DFT results

Compound & Space group & Case & Theory & Remark & Result \\
\hline
K3AuSn4 & Pmmn & neutral Au vacancy, 32-atom cell & HSE & - & calculated widest DOS gap near the Fermi level EF 0.319 eV; calculated electronic gap between occupied and empty levels 0.000 eV \\
Br5Fr2Na3 & C2/m, no. 12 & (010) facet, 9.3 Å thick film & r2SCAN+rVV10 & - & conduction band minimum below the vacuum level 1.8 eV \\
As2OS2 & P1, no. 1 & - & rVV10 & doubtful & hole effective mass (harmonic mean over directions) 0.536 m0 \\
Al4CuRu & I4/mmm, no. 139 & neutral aluminum on the ruthenium site, 24-site supercell, all Δμ = 0 relative to the elemental phases & r²SCAN & - & formation energy 2.8 eV \\
ZnSnO3 & R32 & - & rigid-ion Morse (force field) & - & shear modulus (VRH average) 75.71 GPa; aggregate Young's modulus Y (VRH) 196.2 GPa; elastic stiffness constant C11 269.0 GPa; elastic stiffness constant C12 113.0 GPa; elastic stiffness constant C13 97.88 GPa; elastic stiffness constant C33 286.0 GPa \\
TiTaRu6 & P4/mmm & neutral Ru vacancy (next to 8 Ru, 2 Ta and 2 Ti), 32-atom cell, from the pure elements & HSE & doubtful: it includes the strain energy of another functional's geometry & formation energy 2.2 eV \\
antifluorite rubidium(I) oxide & - & (110) facet, 4.7 Å thick film & TM & doubtful: it includes the strain energy of another functional's geometry & surface energy γ 0.3 J/m^2 \\
Cu2Rb2S4Zr & P-1, no. 2 & strontium incorporated on the rubidium sublattice, on 1 of 6 sublattice sites & r²SCAN & - & substitution energy E_sub -0.6 eV \\